compound, space group, system, functional, remark, WF [eV], observed
Mg4CuIn, C2/c, "(0 1 0) slab, 12.4 Å thick layer", WC, -, 3.3, -
Ag5Al3, -, "(100) film, thickness ≈ 9 Å, indexed as {103} in the underlying tetragonal cell, Pd substituted for the outermost Ag", rMS-RPBEl, -, 4.4, -
HoSI, Pmmn, "sheet, 1 layer", optPBE-vdW, -, 6.4, -
CaF2-type nickel disilicide, -, "(3 1 1) slab, 4.9 Å thick layer", DFT-PBEsol, -, 4.9, NiSi2 (Fm-3m): work function 5.03 eV
NbCoGe, Pnma, "(1 0 0) slab, 9.4 Å thick layer", DFT (LDA), -, 4.9, -
Au8AgZn6, -, "(0001) film, about 11 Å thick (on the ordered crystal's own axes), with Pd for the outermost Au", WC, "doubtful: the k-mesh, or the interpolation on it, may be too coarse", 4.5, -
CaZnAsCl, -, "point defect S_Cl in a sheet, substituted fraction x = 1/8", DFT-HSE06, doubtful, 5.4, -
BaAsF, Cmcm, "(0 0 1) slab, 4.3 Å thick layer", vdW-DF, -, 3.2, -
SrAgIn, P-62m, "(10-10) slab, 6.7 Å thick layer", vdW-DF-cx, -, 1.9, -
SrAu6Si, R-3m, "(10-10) surface, 9.7 Å film", vdW-DF, -, 4.1, -
Rh3Ni2CuAl6, C2/m, "(0 0 1) slab, 6.2 Å thick layer", r2SCAN+rVV10, -, 5.0, -
Pt3Au2, -, "(0001) film, approximately 12 Å thick, {111} in cubic notation, with copper replacing the outermost platinum", DFT-PBEsol, -, 4.8, -